Q: What does r²SCAN give for N substituting for O at the (101) twin boundary in monoclinic HfO2 (substituting on the most compressed O site, charge -1, one solute atom per 0.82 nm²) (remark: not checked against measurements; no finite-size charge correction)?
A: The segregation energy from a substitutional site in bulk HfO2 (negative if bound) is 0.13 eV.